Simulation summary

When BaAu₂Ga₂ (I4/mmm) is calculated with HSE06, the theoretical band gap E_g is 0.00 eV.

We ran r2SCAN on a neutral vacancy on the yttrium sublattice (next to 3 Hf, 12 Ni and 1 Y) in Y₃HfNi₈ (R3m) (supercell of 36 atoms) and found that its average outward displacement of the defect's nearest neighbors is -0.137 Å and its maximum host-atom displacement is 0.785 Å.